DFT results

hydroxylated monoclinic ZrO2(-111) facet bearing 4.5 bridging OH groups per square nanometer, reaction OH* + BuSH → SBu* + H2O (BuSH = butanethiol), 1.33 nm² cell by r2SCAN+rVV10 (remark: not checked against measurements) → reaction energy with the products still adsorbed, referenced to the separated reactants -1.27 eV, net reaction energy with reactants and products at infinite separation -0.15 eV, desorption energy E_des of the gas-phase product 1.13 eV
dried a-SiO2 with strained, exposed Si atoms and 1.4 free OH groups per nm², surface Si atom (bonded to 3 O, and to O of the adsorbate; 1.3 Å below the adsorbate-free surface's top heavy atom) beside reacted SiPh(OMe)3 (split into C8H11O2Si (on O) and CH3O (on Si)), coverage 0.69 per nm² by r2SCAN+rVV10 (remark: one small patch, and a learned potential made the glass; the surface is metastable, as it has a lower form; other products may be lower) → d_min(Si–O) 1.63 angstrom, max. Si-O bond distance 1.64 angstrom, d(Si–O_ads) 1.61 angstrom